1. C8H8Cl4N4Zn in Cmcm: r2SCAN+rVV10 Pugh's ratio B/G 2.73, longitudinal speed of sound 3.76 km s⁻¹, speed of sound (transverse waves) 1.87 km s⁻¹, average acoustic velocity 2.09 km s⁻¹, T_Debye 274 K, amorphous limit of the lattice thermal conductivity 0.80 W/mK
2. Ni5P6TeO24 in R3: r2SCAN+U hole eff. mass (ab plane) 7.3 m₀